Calculated properties

formula & system & theory & remark & cant angle of the chains from the surface normal [degrees] \\
\hline
clean Ir(111) & ordered monolayer of the carboxylic acid C12H24O3 (R-COOH → RCOO* + ½ H2, R = 11-hydroxyundecyl), 3.93 molecules per nm², 1 per cell & rev-vdW-DF2 & this kind of calculation missed its lab check; such tilts were far too large & 49 \\
clean (100) facet of ZrN & ordered monolayer of the amine C12H27N (R-NH2 → RNH2*, R = dodecyl), 4.77 molecules per nm², 1 per cell & rev-vdW-DF2 & this kind of calculation missed its lab check; such tilts were far too large & 28 \\
unpassivated (110) face of rutile-structured TiO2 & ordered monolayer of the thiol C10H5F17S (R-SH → RS* + H*, R = 1H,1H,2H,2H-perfluorodecyl, H* on a surface anion), 2.61 molecules per nm², 1 per cell & rev-vdW-DF2 & this kind of calculation missed its lab check; sensitive to the slab's thickness; such tilts were far too large & 49 \\
unpassivated (110) face of rutile-structured SnO2 & ordered monolayer of the phosphonic acid C12H27O3P (R-PO(OH)2 → RPO3H* + H*, R = dodecyl, H* on a surface anion), 2.33 molecules per nm², 1 per cell & rev-vdW-DF2 & this kind of calculation missed its lab check; sensitive to the slab's thickness; such tilts were far too large; protons moved, so the layer isn't quite the equation's product & 65 \\
clean Pt(111) & ordered monolayer of the phosphonic acid C10H6F17O3P (R-PO(OH)2 → RPO3* + H2, R = 1H,1H,2H,2H-perfluorodecyl), 2.5 molecules per nm², 1 per cell & rev-vdW-DF2 & this kind of calculation missed its lab check; such tilts were far too large & 50 \\
hydroxylated monoclinic ZrO2(-111), with 4.5 bridging OH per nm² & ordered monolayer of the aminosilane C8H21NSi (O-H* + R-SiMe2(NMe2) → O-SiMe2R* + HNMe2, R = butyl), 2.25 molecules per nm², 1 per cell & rev-vdW-DF2 & this kind of calculation missed its lab check; such tilts were far too large; includes a rearrangement of the surface & 76 \\
clean Co(0001) & ordered monolayer of the alcohol C10H5F17O (R-OH → RO* + ½ H2, R = 1H,1H,2H,2H-perfluorodecyl), 2.72 molecules per nm², 1 per cell & rev-vdW-DF2 & this kind of calculation missed its lab check; such tilts were far too large & 48 \\
clean Ni(111) & ordered monolayer of the sulfonic acid C4H10O3S (R-SO3H → RSO3* + ½ H2, R = butyl), 4.81 molecules per nm², 1 per cell & rev-vdW-DF2 & this kind of calculation missed its lab check; such tilts were far too large & 32 \\
bare θ-TaN(0001), Ta termination & ordered monolayer of the phosphonic acid C8H19O3P (R-PO(OH)2 → RPO3H* + ½ H2, R = octyl), 3.36 molecules per nm², 1 per cell & rev-vdW-DF2 & this kind of calculation missed its lab check; such tilts were far too large; a packing that reacted further is lower, so the layer may not last & 54 \\
clean (10-10) facet of GaN & ordered monolayer of the phosphonic acid C10H6F17O3P (R-PO(OH)2 → RPO3H* + H*, R = 1H,1H,2H,2H-perfluorodecyl, H* on a surface anion), 3.04 molecules per nm², 1 per cell & rev-vdW-DF2 & this kind of calculation missed its lab check; such tilts were far too large; protons moved, so the layer isn't quite the equation's product & 41 \\
4H-SiC (0001) bearing a single OH on each uppermost Si atom & ordered monolayer of the silanetriol C6H7F9O3Si (O-H* + R-Si(OH)3 → O-Si(OH)2R* + H2O, R = 1H,1H,2H,2H-perfluorohexyl), 2.44 molecules per nm², 1 per cell & rev-vdW-DF2 & this kind of calculation missed its lab check; on the hexagonally stacked one of this polytype's two terraces; such tilts were far too large; the silanes aren't cross-linked & 56 \\
clean Ta(110) & ordered monolayer of the thiol C11H22S (R-SH → RS* + ½ H2, R = undec-10-enyl), 4.35 molecules per nm², 1 per cell & rev-vdW-DF2 & this kind of calculation missed its lab check; such tilts were far too large & 36 \\
clean Al(111) & ordered monolayer of the alkyne C12H5F17 (R-C≡CH → RCC* + ½ H2, R = 1H,1H,2H,2H-perfluorodecyl), 3.63 molecules per nm², 1 per cell & rev-vdW-DF2 & this kind of calculation missed its lab check; such tilts were far too large & 6 \\
clean alpha-Al2O3 (0001) & ordered monolayer of the carboxylic acid C8H8O2 (R-COOH → RCOO* + H*, R = benzyl, H* on a surface anion), 2.56 molecules per nm², 1 per cell & rev-vdW-DF2 & this kind of calculation missed its lab check; such tilts were far too large & 104 \\